Simulation summary

Task: estimate the RPBE result for Cu substituting for Ni at the coincidence interface of NiAl(110) with Ta-terminated WC-type TaN(0001) (one solute atom per 1.51 nm², matched at 13:20 surface cells, rotated by 16.1°, TaN strained by 1.5% and -0.6%) (remark: not checked against measurements; an idealized interface, with no sites tried inside the TaN).
Answer: impurity segregation energy at the most favourable site with respect to a substitutional lattice site in bulk NiAl (negative = exothermic) -0.19 eV

Q: What does rev-vdW-DF2 give for Mn substituting for Ni at the coincidence interface of NiAl(110) with two sheets of graphene (one solute atom in 1.04 nm², cells matched 9:20 at the surfaces, in-plane twist 30°, graphene strains 0.8% and -1.2%) (remark: not checked against measurements; an idealized interface, with no sites tried inside the graphene)?
A: The impurity segregation energy at the most favourable site with respect to a substitutional lattice site in bulk NiAl (negative = exothermic) is -0.14 eV.